DFT results

Within r2SCAN+rVV10, the C_S defect in freestanding single-layer 2H-WS2 at +2% biaxial strain (remark: a lower bound, as the guest's own compounds aren't counted; not checked against measurements) is found to have an E_form (neutral), W-rich, C from graphite of 2.54 eV and an E_form (neutral), S-rich, C from graphite of 3.79 eV.

Within rev-vdW-DF2, Ta on W's site beside a vacancy of Se in free-standing monolayer 2H-WSe2 (remark: a carrier spreads over the cell; not checked against measurements) is found to have a formation energy when neutral (from bcc Ta, bcc W and solid Se) of 2.02 eV.

Within rev-vdW-DF2, substitutional Mo on one S site with an adjacent S vacancy on the opposite side of free-standing monolayer 2H-MoS2 (remark: not checked against measurements) is found to have a neutral defect formation energy referenced to bcc Mo and α-S of 7.99 eV, an E_form of the neutral defect, Mo-rich of 5.32 eV and an E_form of the neutral defect, S-rich of 10.67 eV.

germanium atom replacing molybdenum in a free-standing 2H-MoSe2 monolayer was studied in rev-vdW-DF2 (remark: a lower bound, as the guest's own compounds aren't counted; not checked against measurements), where its formation energy of the neutral defect under Mo-rich conditions, with μ_Ge referenced to diamond-structure Ge equals 4.28 eV and its formation energy of the neutral defect under Se-rich conditions, with μ_Ge referenced to diamond-structure Ge equals 2.44 eV.

Within rev-vdW-DF2, cobalt atom replacing molybdenum in a free-standing 2H-MoTe2 monolayer (remark: not checked against measurements) is found to have a zero-charge defect formation energy, elemental metal reservoirs hcp Co and bcc Mo of 1.92 eV.

Within HSE06, CH_S substitutional complex in monolayer 1T-HfS2 without substrate (remark: depends on the cell's size; not checked against measurements) is found to have a formation energy when neutral (from graphite, H2 gas and α-S) of 4.14 eV.

Within HSE06, Sb_Sn point defect in suspended monolayer SnO (remark: a lower bound, as the guest's own compounds aren't counted; not checked against measurements) is found to have a formation energy of the neutral defect (Sn-rich, Sb from solid Sb) of 1.75 eV and a formation energy of the neutral defect (O-rich, Sb from solid Sb) of -0.60 eV.

an adatom of S on free-standing monolayer GaS was studied in rev-vdW-DF2 (remark: the same atoms are lower as another defect; not checked against measurements), where its E_form of the neutral defect relative to bulk α-S equals 1.42 eV, its E_form of the neutral defect, Ga-rich equals 2.70 eV and its E_form of the neutral defect, S-rich equals 1.42 eV.

Within HSE06, Sn on B's site beside Cl on N's site in free-standing monolayer h-BN (remark: depends on the cell's size; a lower bound, as the guest's own compounds aren't counted; not checked against measurements) is found to have a formation energy when neutral (B-rich, with Sn from α-Sn and Cl from Cl2 gas) of 4.39 eV and a formation energy when neutral (N-rich, with Sn from α-Sn and Cl from Cl2 gas) of 4.39 eV.